First-principles data

compound  symmetry  case  functional  result
Si  Fd3̄m, #227  ordered substitutional alloy with Sn occupying 1/32 of the Si sites, neutral Si₃₁Sn supercell, space group I4̄3m, uniaxial tension along [111], all other stress components relaxed  r²SCAN  [11̄0] lateral strain at a longitudinal tensile strain of 1% -0.2 %; [11̄0] lateral strain at a longitudinal tensile strain of 2.5% -0.4 %; [11̄0] lateral strain at a longitudinal tensile strain of 5% -0.7 %; [11̄0] lateral strain at a longitudinal tensile strain of 7.5% -1.0 %; [11̄0] lateral strain at a longitudinal tensile strain of 10% -1.2 %; [11̄0] lateral strain at a longitudinal tensile strain of 12.5% -1.4 %
AlN  P6₃mc, #186  ordered substitutional alloy with Ga occupying 1/8 of the Al sites, wurtzite phase, neutral Al₇GaN₈ cell with P3m1 symmetry, under uniaxial tensile stress in the [0001] direction  r²SCAN  [21̄1̄0] lateral strain at a longitudinal tensile strain of 1% -0.2 %; [21̄1̄0] lateral strain at a longitudinal tensile strain of 2.5% -0.4 %; [21̄1̄0] lateral strain at a longitudinal tensile strain of 5% -0.8 %; [21̄1̄0] lateral strain at a longitudinal tensile strain of 7.5% -1.0 %; [21̄1̄0] lateral strain at a longitudinal tensile strain of 10% -1.2 %; [21̄1̄0] lateral strain at a longitudinal tensile strain of 12.5% -1.3 %